PBE0-D3(BJ) gives the gas-phase reaction ZnH(vinyl) → ZnH2 + C2H2 an imaginary frequency of the transition state (absolute value) of 774 cm^-1, a dTS(C-H), breaking bond of 1.817 Å, a dTS(Zn-C), breaking bond of 2.069 Å and an internuclear distance of the partially formed Zn-H bond in the activated complex of 1.613 Å.
r²SCAN predicts that an In atom (neighbours O at 2.05, 2.05, 2.08 and 2.10 Å; nearest metal Zn at 3.06 Å; 2.52 Å from the defect) at an O vacancy (charge +1; the missing O was bonded to 4 In; nearest metals In at 1.9 Å, In at 2.0 Å, In at 2.5 Å, Zn at 2.9 Å and In at 3.0 Å) in a-InZnO (In:Zn = 1:2) (remark: a learned potential made the glass; it may ionize in a larger cell; this form is never the stable one in HSE06) has a s-orbital spin population in the atom's PAW sphere of 0.001 electrons, a p-electron spin moment of the atom within its PAW sphere of -0.001 electrons and a local d spin magnetization in the PAW sphere of 0.001 electrons.